Computed values

Calculations on BaSrZr2O6 [Imm2] (+2% uniaxial strain along [100], other dimensions held) with rigid-ion Morse (force field) yield a strain energy per atom of 5.189 meV per atom and a uniaxial stress σ (positive in tension) of 5.614 GPa.
With r²SCAN+D3(BJ), we obtain for CH7N7O4 [#7] (-0.75% biaxial strain parallel to (001)) a strain energy per atom of 0.045 meV per atom and an average in-plane stress (σxx + σyy)/2 (tensile > 0) of -0.121 GPa.
With PET-OMat-S (machine-learned potential), we obtain for TaNiGa [#189] ((0001)-plane biaxial strain: +2%, cell clamped out of plane) a strain energy per atom of 12.98 meV per atom and an average in-plane stress (σxx + σyy)/2 (tensile > 0) of 6.817 GPa.
With DFT-r2SCAN, we obtain for In2Al2BP5 [#8] (-1.2% biaxial strain parallel to (010)) a strain energy per atom of 3.687 meV per atom and an average in-plane stress (σxx + σyy)/2 (tensile > 0) of -2.380 GPa.